First-principles data

crystal  case  functional  remark  absolute domain-to-domain energy difference of the defect [eV]
Y in place of Hf paired with a vacancy of O at the 180° domain wall on (100) in polar orthorhombic (Pca21) HfO2  with the tetragonal pattern reversed and the polar layers in register, charge +1, defect at (0, 0, 0) and (-0.25, -0.25, -0.25) of the non-polar parent's cell, 3-fold O site, one defect per 51 Å² of wall  LDA on r²SCAN+rVV10 geometries  not checked against measurements; the defect changes its form as the wall passes; uncorrected for its images' field, which can attract the wall  0.758